First-principles data

Q: What does DFT-r2SCAN give for an O atom (bonded to 1 In, 1 Ga and 1 Zn; 3.39 Å from the defect) at interstitial H (charge +1; as a hydroxyl; nearest metals Zn at 2.3 Å, In at 2.7 Å, In at 2.7 Å, In at 2.8 Å and Zn at 3.0 Å) in a-InGaZnO4 obtained at a quenching rate of 3 K ps⁻¹ (remark: such values missed their lab check; a learned potential made the glass; the sign means little, as η is near 1)?
A: The quadrupole coupling C_Q of ¹⁷O is -2.72 MHz and the field-gradient asymmetry η is 0.98.